Calculated properties

| Crystal | Symmetry | Case | Theory | Remark | Theoretical band gap [eV] |
|---|---|---|---|---|---|
| Sn2HfS2Se4 | Cm, no. 8 | +2.4% uniaxial strain along [010], other dimensions held | optPBE-vdW | - | 0.53 |
| SnGe6Si | Amm2 | - | PBEsol0 | - | 0.77 |
| MgAg2SiSeTe3 | Cm, no. 8 | - | HSE | - | 1.42 |
| Ir2FeMo | P4/mmm, no. 123 | +2.4% uniaxial strain along [001], other dimensions held | HSE | - | 0.00 |
| OsMnBaO6 | P312, no. 149 | -4.5% biaxial strain in the (0001) plane, other dimensions held | HSE | doubtful | 0.00 |
| HfCrRuAl | F-43m | +0.8% biaxial strain in the (111) plane | r²SCANh | - | 0.55 |
| ZnNi2Ti | P4/mmm, no. 123 | - | BEEF-vdW | - | 0.00 |
| PtNbHfS6 | P3m1, no. 156 | +2% uniaxial strain along [11-20], other dimensions held | HSE06+D3(BJ) | - | 0.00 |
| NiZn2Al | P63/mmc | - | vdW-DF-cx | - | 0.00 |
| C6H8N2O2 | P21/c | +2% biaxial strain in the (010) plane | HSE06+D3 | - | 3.30 |
| Mg3Be2Se2Te3 | R3m, no. 160 | -2% biaxial strain in the (0001) plane | B3LYP | - | 2.64 |
| C7H5P | Pc, no. 7 | at 1 GPa | HISS | - | 3.66 |